Simulation summary

Task: estimate the r2SCAN, at 0 K, by one route result for Hg2AgBS4 (space group Pmn2_1).
Answer: spontaneous polarization 68.2 μC cm⁻²

Task: estimate the r2SCAN+rVV10, at 0 K, by one route result for AlGd3O6 (space group Cmc2_1).
Answer: spontaneous polarization 29.7 μC cm⁻²

Q: What does r2SCAN+U+rVV10, at 0 K, by one route give for rhombohedral BiFeO3 (space group R3c)?
A: The spontaneous polarization is 99.1 μC cm⁻².
Experimentally, BiFeO3 (R3c) has a spontaneous polarisation of 100 μC/cm² (distorted perovskite, approximate).

Q: What does r2SCAN+rVV10, at 0 K, by one route give for BeCdSe2 (space group Pna2_1)?
A: The spontaneous polarization is 59.1 μC cm⁻².

Q: What does r2SCAN, at 0 K, by one route give for MoYCaNaO6 (space group P2_1)?
A: The spontaneous polarization is 24.3 μC cm⁻².

Q: What does r2SCAN+rVV10, at 0 K, by one route give for ordered Mg0.8Cd0.2Se (space group Cmc2_1)?
A: The spontaneous polarization is 50.4 μC cm⁻².

Task: estimate the r2SCAN+rVV10, at 0 K, by one route result for MgCd4Se5 (space group I-4).
Answer: spontaneous polarization 0 μC cm⁻²

Task: estimate the r2SCAN+rVV10, at 0 K, by one route result for stannite ZnCu2SiTe4.
Answer: spontaneous polarization 0 μC cm⁻²

Task: estimate the r2SCAN, at 0 K, by one route result for WNbKO6 (space group Ima2).
Answer: spontaneous polarization 52.1 μC cm⁻²

Q: What does r2SCAN+rVV10, at 0 K, by one route give for AlGaO3 (space group Pna2_1)?
A: The spontaneous polarization is 22.0 μC cm⁻².

Q: What does r2SCAN, at 0 K, by one route give for MoMgYLiO6 (space group P2_1)?
A: The spontaneous polarization is 47.0 μC cm⁻².